Computed values

- monoclinic HfO₂, S on the O site complexed with Ta on the Hf site: PBE0 (remark: the host may rearrange around S_O–Ta_Hf(+7); S_O–Ta_Hf(+7) may not be converged; S_O–Ta_Hf(+5) may not be converged; the host may rearrange around S_O–Ta_Hf(+5); a level of S_O–Ta_Hf may be missing) (7+/5+) transition level above the valence band 1.18 eV